{"formula": "MgPdC (magnesium palladium carbide)", "sg": "P42/mmc", "xc": "DFT (r2SCAN)", "energy of formation [eV per atom]": 0.4}
{"formula": "Y3NiO6 (yttrium nickel oxide)", "sg": "P2/m", "xc": "r²SCAN+U", "density [g/cm³]": 5.19, "energy above competing phases [meV/atom]": 154}